First-principles data

Compound & Case & Functional & Remark & Quadrupole coupling C_Q of ⁷¹Ga [MHz] & Field-gradient asymmetry η \\
\hline
non-crystalline InGaZnO4 formed by cooling at 3 kelvin per picosecond & Ga atom (bonded to 4 O; to 5 O without the defect; 3.78 Å from the defect) at interstitial H (charge -1; as a hydroxyl; nearest metals Ga at 2.4 Å, Zn at 2.5 Å, Ga at 2.5 Å, Zn at 2.7 Å and Zn at 2.8 Å) & DFT-r2SCAN & such values missed their lab check; a learned potential made the glass; it may ionize in a larger cell; metals trap two of the electrons, and in HSE06 such forms are almost never as stable as charge +1; includes a lasting rearrangement of the glass & -13.6 & 0.71 \\